## O–H⁺ bonded proton at the (100)-plane 180° domain wall in Pca2₁ orthorhombic HfO2, with the tetragonal pattern reversed and the polar layers in register, charge +1, defect at (0.25, 0.75, 0.25) of the non-polar parent's cell, 3-fold O site, one defect per 51 Å² of wall, wall moving with oxygen crossing the cation plane
PBEsol on r2SCAN+rVV10 geometries results
remark: not checked against measurements; uncorrected for its images' field, which can attract the wall
domain-wall step barrier through the defect, easier direction: 0.007 eV
ΔE‡ of the domain-wall step through the defect, harder direction: 0.204 eV
highest overall energy barrier for domain-wall motion past the defect in the easier direction: 0.447 eV
overall migration barrier of the domain wall past the defect in the harder direction: 0.457 eV

## substitutional N_O defect at the (010) 180° domain wall of Pca2_1 HfO2, with the tetragonal pattern reversed and the polar layers in register, which is locally Pbca, charge -1, defect at (0.25, 0.75, 0.25) of the non-polar parent's cell, 3-fold O site, one defect per 53 Å² of wall, wall moving with oxygen crossing the cation plane
r2SCAN on r2SCAN+rVV10 geometries results
remark: not checked against measurements; uncorrected for its images' field, which can attract the wall
domain-wall step barrier through the defect, easier direction: 0.855 eV
ΔE‡ of the domain-wall step through the defect, harder direction: 0.908 eV
highest overall energy barrier for domain-wall motion past the defect in the easier direction: 0.912 eV
overall migration barrier of the domain wall past the defect in the harder direction: 0.949 eV

## substitutional S on the O site at the 180° domain wall lying in the (21-30) plane of wurtzite ZnO, an IDB* with a kink every 2½ cells, whose step moves those kinks, charge 0, one defect per 89 Å² of wall
r2SCAN+rVV10 results
remark: not checked against measurements
domain-wall step barrier through the defect, easier direction: 0.382 eV
ΔE‡ of the domain-wall step through the defect, harder direction: 0.387 eV
highest overall energy barrier for domain-wall motion past the defect in the easier direction: 0.519 eV
overall migration barrier of the domain wall past the defect in the harder direction: 0.537 eV
pristine-wall migration barrier for the same area of wall: 0.491 eV

## substitutional B on the Al site at the 180° domain wall lying in the (10-10) plane of wurtzite AlN, the zigzag inversion boundary IDB*, at +2% biaxial strain across the polar axis, charge 0, one defect per 93 Å² of wall, wall moving held flat
HSE06 on r2SCAN+rVV10 geometries results
remark: not checked against measurements
domain-wall step barrier through the defect, easier direction: 2.343 eV
ΔE‡ of the domain-wall step through the defect, harder direction: 2.361 eV
highest overall energy barrier for domain-wall motion past the defect in the easier direction: 2.584 eV
overall migration barrier of the domain wall past the defect in the harder direction: 2.584 eV
pristine-wall migration barrier for the same area of wall: 2.491 eV

## Ta in place of Hf at the 180° domain wall on (100) in polar orthorhombic (Pca21) HfO2, with the tetragonal pattern kept and the polar layers in register, charge +1, defect at (0, 0, 0) of the non-polar parent's cell, one defect per 51 Å² of wall, wall moving with oxygen staying in its cation tetrahedron
r2SCAN+rVV10 results
remark: not checked against measurements; the fixed cell favours places midway through a step; depends on the cell's width; uncorrected for its images' field, which can attract the wall
domain-wall step barrier through the defect, easier direction: 0.548 eV
ΔE‡ of the domain-wall step through the defect, harder direction: 0.550 eV
highest overall energy barrier for domain-wall motion past the defect in the easier direction: 0.548 eV
overall migration barrier of the domain wall past the defect in the harder direction: 0.550 eV

## substitutional Gd_Hf defect at the (110) 180° domain wall of Pca2_1 Hf0.5Zr0.5O2, with the tetragonal pattern reversed and the polar layers in register, cations ordered in planes that alternate along c, charge -1, defect at (0.5, 0.5, 0) of the non-polar parent's cell, one defect per 74 Å² of wall, wall moving with oxygen crossing the cation plane
r2SCAN on r2SCAN+rVV10 geometries results
remark: not checked against measurements; depends on the cell's width; uncorrected for its images' field, which can attract the wall
domain-wall step barrier through the defect, easier direction: 0.192 eV
ΔE‡ of the domain-wall step through the defect, harder direction: 0.422 eV
highest overall energy barrier for domain-wall motion past the defect in the easier direction: 0.418 eV
overall migration barrier of the domain wall past the defect in the harder direction: 0.452 eV

## V_O at the 180° domain wall parallel to (010) in the polar orthorhombic Pca2₁ phase of HfO2, with the tetragonal pattern reversed and the polar layers in register, which is locally Pbca, charge +1, defect at (0.25, 0.25, 0.25) of the non-polar parent's cell, 4-fold O site, one defect per 53 Å² of wall, wall moving with oxygen crossing the cation plane
PBEsol on r2SCAN+rVV10 geometries results
remark: not checked against measurements; uncorrected for its images' field, which can attract the wall
domain-wall step barrier through the defect, easier direction: 0.982 eV
ΔE‡ of the domain-wall step through the defect, harder direction: 1.012 eV
highest overall energy barrier for domain-wall motion past the defect in the easier direction: 1.031 eV
overall migration barrier of the domain wall past the defect in the harder direction: 1.032 eV

## oxygen vacancy located in the (100) 180° domain wall of tetragonal BaTiO3, with a and b clamped to SrTiO3, charge +2, defect at (0, 0.5, 0.5) of the non-polar parent's cell, one defect per 65 Å² of wall, wall moving held flat
PBEsol on r2SCAN+rVV10 geometries results
remark: not checked against measurements; uncorrected for its images' field, which can attract the wall
domain-wall step barrier through the defect, easier direction: 0.263 eV
ΔE‡ of the domain-wall step through the defect, harder direction: 0.296 eV
highest overall energy barrier for domain-wall motion past the defect in the easier direction: 0.351 eV
overall migration barrier of the domain wall past the defect in the harder direction: 0.351 eV

## substitutional Gd_Zr defect at the (100) 180° domain wall of Pca2_1 ZrO2, with the tetragonal pattern reversed and the polar layers in register, charge -1, defect at (0, 0, 0) of the non-polar parent's cell, one defect per 51 Å² of wall, wall moving with oxygen crossing the cation plane
r2SCAN+rVV10 results
remark: not checked against measurements; uncorrected for its images' field, which can attract the wall
domain-wall step barrier through the defect, easier direction: 0.017 eV
ΔE‡ of the domain-wall step through the defect, harder direction: 0.187 eV
highest overall energy barrier for domain-wall motion past the defect in the easier direction: 0.275 eV
overall migration barrier of the domain wall past the defect in the harder direction: 0.278 eV

## polar orthorhombic Pca2₁ HfO2 with Y on an Hf site paired with a vacant O site at the 180° domain wall on (010), with the tetragonal pattern reversed and the polar layers in register, which is locally Pbca, charge +1, defect at (0, 0, 0) and (0.25, -0.25, -0.25) of the non-polar parent's cell, 3-fold O site, one defect per 53 Å² of wall, wall moving with oxygen crossing the cation plane
r2SCAN on r2SCAN+rVV10 geometries results
remark: not checked against measurements; the defect partly reverses its neighbours; the defect changes its form as the wall passes; a layer can be half reversed, so the wall's places are only nominal; a lower path may be missing; uncorrected for its images' field, which can attract the wall
domain-wall step barrier through the defect, easier direction: 1.134 eV
ΔE‡ of the domain-wall step through the defect, harder direction: 1.304 eV
highest overall energy barrier for domain-wall motion past the defect in the easier direction: 1.335 eV
overall migration barrier of the domain wall past the defect in the harder direction: 1.412 eV

## substitutional Sc on the Al site at the 180° domain wall lying in the (21-30) plane of wurtzite AlN, an IDB* with a kink every 2½ cells, whose step moves those kinks, charge 0, one defect per 123 Å² of wall
LDA on r2SCAN+rVV10 geometries results
remark: not checked against measurements
domain-wall step barrier through the defect, easier direction: 1.227 eV
ΔE‡ of the domain-wall step through the defect, harder direction: 1.235 eV
highest overall energy barrier for domain-wall motion past the defect in the easier direction: 1.544 eV
overall migration barrier of the domain wall past the defect in the harder direction: 1.617 eV
pristine-wall migration barrier for the same area of wall: 1.448 eV

## substitutional Zr_Hf defect at the (010) 180° domain wall of Pca2_1 HfO2, with the tetragonal pattern kept and the polar layers in register, at +1% biaxial strain across the polar axis, charge 0, defect at (0, 0, 0) of the non-polar parent's cell, one defect per 53 Å² of wall, wall moving with oxygen staying in its cation tetrahedron
LDA on r2SCAN+rVV10 geometries results
remark: not checked against measurements
domain-wall step barrier through the defect, easier direction: 0.211 eV
ΔE‡ of the domain-wall step through the defect, harder direction: 0.241 eV
highest overall energy barrier for domain-wall motion past the defect in the easier direction: 0.280 eV
overall migration barrier of the domain wall past the defect in the harder direction: 0.283 eV
pristine-wall migration barrier for the same area of wall: 0.255 eV

## Y in place of Zr at the 180° domain wall on (010) in polar orthorhombic (Pca21) ZrO2, with the tetragonal pattern reversed and the polar layers in register, which is locally Pbca, charge -1, defect at (0, 0, 0) of the non-polar parent's cell, one defect per 54 Å² of wall, wall moving with oxygen crossing the cation plane
r2SCAN on r2SCAN+rVV10 geometries results
remark: not checked against measurements; uncorrected for its images' field, which can attract the wall
domain-wall step barrier through the defect, easier direction: 0.773 eV
ΔE‡ of the domain-wall step through the defect, harder direction: 0.797 eV
highest overall energy barrier for domain-wall motion past the defect in the easier direction: 0.773 eV
overall migration barrier of the domain wall past the defect in the harder direction: 0.797 eV

## nitrogen vacancy located in the (10-10) 180° domain wall of wurtzite-structure AlN, the zigzag inversion boundary IDB*, charge +1, one defect per 93 Å² of wall, wall moving held flat
LDA on r2SCAN+rVV10 geometries results
remark: not checked against measurements; uncorrected for its images' field, which can attract the wall
domain-wall step barrier through the defect, easier direction: 2.555 eV
ΔE‡ of the domain-wall step through the defect, harder direction: 2.786 eV
highest overall energy barrier for domain-wall motion past the defect in the easier direction: 3.193 eV
overall migration barrier of the domain wall past the defect in the harder direction: 3.209 eV

## Mg in place of Al paired with a vacancy of N at the 180° domain wall on (10-10) in wurtzite AlN, the zigzag inversion boundary IDB*, charge +2, defect at (0.333, 0.667, 0) and (0.333, 0.667, -0.5) of the non-polar parent's cell, one defect per 93 Å² of wall, wall moving held flat
r2SCAN+rVV10 results
remark: not checked against measurements; uncorrected for its images' field, which can attract the wall
domain-wall step barrier through the defect, easier direction: 2.090 eV
ΔE‡ of the domain-wall step through the defect, harder direction: 3.338 eV
highest overall energy barrier for domain-wall motion past the defect in the easier direction: 3.822 eV
overall migration barrier of the domain wall past the defect in the harder direction: 3.836 eV

## Al in place of Hf paired with a vacancy of O at the 180° domain wall on (010) in polar orthorhombic (Pca21) HfO2, with the tetragonal pattern reversed and the polar layers in register, which is locally Pbca, charge +1, defect at (0, 0, 0) and (-0.25, -0.25, -0.25) of the non-polar parent's cell, 3-fold O site, one defect per 53 Å² of wall, wall moving with oxygen crossing the cation plane
r2SCAN on r2SCAN+rVV10 geometries results
remark: not checked against measurements; the defect partly reverses its neighbours; the defect changes its form as the wall passes; a layer can be half reversed, so the wall's places are only nominal; uncorrected for its images' field, which can attract the wall
domain-wall step barrier through the defect, easier direction: 0.823 eV
ΔE‡ of the domain-wall step through the defect, harder direction: 0.901 eV
highest overall energy barrier for domain-wall motion past the defect in the easier direction: 1.122 eV
overall migration barrier of the domain wall past the defect in the harder direction: 1.350 eV

## a vacancy of O at the 180° domain wall on (010) in polar orthorhombic (Pca21) Hf0.5Zr0.5O2, with the tetragonal pattern reversed and the polar layers in register, which is locally Pbca, cations ordered in planes that alternate along c, at +1% biaxial strain across the polar axis, charge +2, defect at (0.25, 0.25, 0.25) of the non-polar parent's cell, 4-fold O site, one defect per 53 Å² of wall, wall moving with oxygen crossing the cation plane
HSE06 on r2SCAN+rVV10 geometries results
remark: not checked against measurements; uncorrected for its images' field, which can attract the wall
domain-wall step barrier through the defect, easier direction: 1.358 eV
ΔE‡ of the domain-wall step through the defect, harder direction: 1.384 eV
highest overall energy barrier for domain-wall motion past the defect in the easier direction: 1.380 eV
overall migration barrier of the domain wall past the defect in the harder direction: 1.441 eV

## substitutional Lu on the Al site at the 180° domain wall lying in the (21-30) plane of wurtzite AlN, an IDB* with a kink every 2½ cells, whose step moves those kinks, charge 0, one defect per 82 Å² of wall
r2SCAN on r2SCAN+rVV10 geometries results
remark: not checked against measurements
domain-wall step barrier through the defect, easier direction: 0.832 eV
ΔE‡ of the domain-wall step through the defect, harder direction: 0.855 eV
highest overall energy barrier for domain-wall motion past the defect in the easier direction: 1.136 eV
overall migration barrier of the domain wall past the defect in the harder direction: 1.156 eV
pristine-wall migration barrier for the same area of wall: 1.027 eV

## substitutional As on the N site at the 180° domain wall lying in the (10-10) plane of wurtzite AlN, the zigzag inversion boundary IDB*, charge 0, one defect per 185 Å² of wall, wall moving held flat
HSE06 on r2SCAN+rVV10 geometries results
remark: not checked against measurements
domain-wall step barrier through the defect, easier direction: 5.833 eV
ΔE‡ of the domain-wall step through the defect, harder direction: 5.897 eV
highest overall energy barrier for domain-wall motion past the defect in the easier direction: 5.997 eV
overall migration barrier of the domain wall past the defect in the harder direction: 6.045 eV
pristine-wall migration barrier for the same area of wall: 5.947 eV

## substitutional Li on the Al site at the 180° domain wall lying in the (10-10) plane of wurtzite AlN, the zigzag inversion boundary IDB*, charge -2, one defect per 93 Å² of wall, wall moving held flat
r2SCAN on r2SCAN+rVV10 geometries results
remark: not checked against measurements; the path didn't fully converge; uncorrected for its images' field, which can attract the wall
domain-wall step barrier through the defect, easier direction: 2.358 eV
ΔE‡ of the domain-wall step through the defect, harder direction: 2.814 eV
highest overall energy barrier for domain-wall motion past the defect in the easier direction: 3.385 eV
overall migration barrier of the domain wall past the defect in the harder direction: 3.453 eV

## tetragonal PbTiO3 with Nb replacing Ti at the 180° domain wall on (110), with a and b clamped to SrTiO3, charge +1, defect at (0.5, 0.5, 0.5) of the non-polar parent's cell, one defect per 91 Å² of wall
LDA on r2SCAN+rVV10 geometries results
remark: not checked against measurements; uncorrected for its images' field, which can attract the wall; may not be converged with the cell's length
domain-wall step barrier through the defect, easier direction: 0.321 eV
ΔE‡ of the domain-wall step through the defect, harder direction: 0.321 eV
highest overall energy barrier for domain-wall motion past the defect in the easier direction: 0.438 eV
overall migration barrier of the domain wall past the defect in the harder direction: 0.438 eV

## substitutional Mn on the Al site at the 180° domain wall lying in the (10-10) plane of wurtzite AlN, the zigzag inversion boundary IDB*, charge -1, one defect per 93 Å² of wall, wall moving held flat
PBEsol on r2SCAN+rVV10 geometries results
remark: not checked against measurements; uncorrected for its images' field, which can attract the wall
domain-wall step barrier through the defect, easier direction: 2.778 eV
ΔE‡ of the domain-wall step through the defect, harder direction: 2.997 eV
highest overall energy barrier for domain-wall motion past the defect in the easier direction: 3.010 eV
overall migration barrier of the domain wall past the defect in the harder direction: 3.019 eV

## Nb_Li at the 180° (11-20) DW in R3c-LiNbO3, the Y wall, charge +4, defect at (0.25, 0.25, 0.25) of the non-polar parent's rhombohedral cell, one defect per 82 Å² of wall
HSE06 on r2SCAN+rVV10 geometries results
remark: not checked against measurements; uncorrected for its images' field, which can attract the wall
domain-wall step barrier through the defect, easier direction: 1.297 eV
ΔE‡ of the domain-wall step through the defect, harder direction: 1.301 eV
highest overall energy barrier for domain-wall motion past the defect in the easier direction: 1.328 eV
overall migration barrier of the domain wall past the defect in the harder direction: 1.411 eV

## H in place of O at the 180° domain wall on (010) in polar orthorhombic (Pca21) Hf0.5Zr0.5O2, with the tetragonal pattern kept and the polar layers in register, cations ordered in planes that alternate along c, charge +1, defect at (0.25, 0.75, 0.25) of the non-polar parent's cell, 3-fold O site, one defect per 53 Å² of wall, wall moving with oxygen staying in its cation tetrahedron
r2SCAN on r2SCAN+rVV10 geometries results
remark: not checked against measurements; uncorrected for its images' field, which can attract the wall
domain-wall step barrier through the defect, easier direction: 0.057 eV
ΔE‡ of the domain-wall step through the defect, harder direction: 0.091 eV
highest overall energy barrier for domain-wall motion past the defect in the easier direction: 0.213 eV
overall migration barrier of the domain wall past the defect in the harder direction: 0.230 eV

## tetragonal PbTiO3 with W replacing Ti at the 180° domain wall on (100), with a and b clamped to SrTiO3, charge +2, defect at (0.5, 0.5, 0.5) of the non-polar parent's cell, one defect per 65 Å² of wall, wall moving held flat
r2SCAN+rVV10 results
remark: not checked against measurements; uncorrected for its images' field, which can attract the wall
domain-wall step barrier through the defect, easier direction: 0.386 eV
ΔE‡ of the domain-wall step through the defect, harder direction: 0.387 eV
highest overall energy barrier for domain-wall motion past the defect in the easier direction: 0.388 eV
overall migration barrier of the domain wall past the defect in the harder direction: 0.388 eV

## substitutional Gd on the Al site at the 180° domain wall lying in the (11-20) plane of wurtzite AlN, the armchair inversion boundary, charge 0, one defect per 107 Å² of wall, wall moving held flat
r2SCAN on r2SCAN+rVV10 geometries results
remark: not checked against measurements
domain-wall step barrier through the defect, easier direction: 1.866 eV
ΔE‡ of the domain-wall step through the defect, harder direction: 1.866 eV
highest overall energy barrier for domain-wall motion past the defect in the easier direction: 2.202 eV
overall migration barrier of the domain wall past the defect in the harder direction: 2.202 eV
pristine-wall migration barrier for the same area of wall: 2.048 eV

## substitutional Sc_Hf defect at the (100) 180° domain wall of Pca2_1 HfO2, with the tetragonal pattern reversed and the polar layers in register, charge -1, defect at (0, 0, 0) of the non-polar parent's cell, one defect per 51 Å² of wall, wall moving with oxygen crossing the cation plane
PBEsol on r2SCAN+rVV10 geometries results
remark: not checked against measurements; uncorrected for its images' field, which can attract the wall
domain-wall step barrier through the defect, easier direction: 0.054 eV
ΔE‡ of the domain-wall step through the defect, harder direction: 0.213 eV
highest overall energy barrier for domain-wall motion past the defect in the easier direction: 0.212 eV
overall migration barrier of the domain wall past the defect in the harder direction: 0.217 eV

## substitutional W_Hf defect at the (100) 180° domain wall of Pca2_1 Hf0.5Zr0.5O2, with the tetragonal pattern reversed and the polar layers in register, cations ordered in planes that alternate along c, charge +2, defect at (0, 0, 0) of the non-polar parent's cell, one defect per 51 Å² of wall, wall moving with oxygen crossing the cation plane
r2SCAN+rVV10 results
remark: not checked against measurements; uncorrected for its images' field, which can attract the wall
domain-wall step barrier through the defect, easier direction: 0.219 eV
ΔE‡ of the domain-wall step through the defect, harder direction: 0.310 eV
highest overall energy barrier for domain-wall motion past the defect in the easier direction: 0.281 eV
overall migration barrier of the domain wall past the defect in the harder direction: 0.310 eV

## Zr_Nb at the 180° (11-20) DW in R3c-LiNbO3, the Y wall, charge -1, defect at (0.5, 0.5, 0.5) of the non-polar parent's rhombohedral cell, one defect per 82 Å² of wall
LDA on r2SCAN+rVV10 geometries results
remark: not checked against measurements; uncorrected for its images' field, which can attract the wall
domain-wall step barrier through the defect, easier direction: 0.128 eV
ΔE‡ of the domain-wall step through the defect, harder direction: 0.130 eV
highest overall energy barrier for domain-wall motion past the defect in the easier direction: 0.220 eV
overall migration barrier of the domain wall past the defect in the harder direction: 0.224 eV

## Ti in place of Al at the 180° domain wall on (10-10) in wurtzite AlN, the zigzag inversion boundary IDB*, charge +1, one defect per 93 Å² of wall, wall moving held flat
HSE06 on r2SCAN+rVV10 geometries results
remark: not checked against measurements; uncorrected for its images' field, which can attract the wall
domain-wall step barrier through the defect, easier direction: 2.797 eV
ΔE‡ of the domain-wall step through the defect, harder direction: 2.835 eV
highest overall energy barrier for domain-wall motion past the defect in the easier direction: 3.147 eV
overall migration barrier of the domain wall past the defect in the harder direction: 3.192 eV

## substitutional Ti_Zr defect at the (010) 180° domain wall of Pca2_1 ZrO2, with the tetragonal pattern kept and the polar layers in register, charge 0, defect at (0, 0, 0) of the non-polar parent's cell, one defect per 54 Å² of wall, wall moving with oxygen staying in its cation tetrahedron
PBEsol on r2SCAN+rVV10 geometries results
remark: not checked against measurements
domain-wall step barrier through the defect, easier direction: 0.042 eV
ΔE‡ of the domain-wall step through the defect, harder direction: 0.087 eV
highest overall energy barrier for domain-wall motion past the defect in the easier direction: 0.233 eV
overall migration barrier of the domain wall past the defect in the harder direction: 0.233 eV
pristine-wall migration barrier for the same area of wall: 0.098 eV

## substitutional Y on the Al site at the 180° domain wall lying in the (21-30) plane of wurtzite AlN, an IDB* with a kink every 2½ cells, whose step moves those kinks, charge 0, one defect per 123 Å² of wall
r2SCAN on r2SCAN+rVV10 geometries results
remark: not checked against measurements
domain-wall step barrier through the defect, easier direction: 1.192 eV
ΔE‡ of the domain-wall step through the defect, harder direction: 1.219 eV
highest overall energy barrier for domain-wall motion past the defect in the easier direction: 1.627 eV
overall migration barrier of the domain wall past the defect in the harder direction: 1.670 eV
pristine-wall migration barrier for the same area of wall: 1.519 eV